formula; symmetry; system; method; remark; formation enthalpy [eV]
trigonal Hf₃Pt₂NiAl₃; P31m; neutral Pt vacancy defect (Vac_Pt), relative to the pure elements, supercell of 27 atoms; DFT-PBEsol; -; 3.57
PuO2; Fm-3m; neutral O vacancy, 24-atom cell, O-rich; DFT-r2SCAN; doubtful: it includes the strain energy of another functional's geometry; 3.26
monoclinic YSc₄In₃N₈; C2/m; neutral N vacancy defect (Vac_N) (next to 2 In, 2 Sc and 2 Y), relative to the pure elements, supercell of 32 atoms; SevenNet-l3i5+D3(BJ) (machine-learned potential); -; 2.66
rhombohedral In₆AlAs₆Sb; R3m; neutral As vacancy defect (Vac_As) (site 2 of 6), relative to the pure elements, supercell of 42 atoms; r²SCAN+rVV10; doubtful: it includes the strain energy of another functional's geometry; 2.87
monoclinic CsNaHgS₂; C2/m; neutral Na vacancy defect (Vac_Na), relative to the pure elements, supercell of 30 atoms; DFT-PBEsol; -; 3.04
rhombohedral Ba₈Rh₃Ag; R3̄m; neutral Ba self-interstitial (Baᵢ), relative to the pure elements, supercell of 24 atoms; MS0; doubtful: it includes the strain energy of another functional's geometry; 0.97
Nb3WSe8; -; neutral Nb vacancy (site 1 of 3) in a sheet, 36-atom cell, from the pure elements; PET-OMat-S (machine-learned potential); -; 4.93
BaRu2AsP; I4mm; neutral As vacancy, 25-atom cell, from the pure elements; DFT-HSE06; doubtful: it includes the strain energy of another functional's geometry; 5.00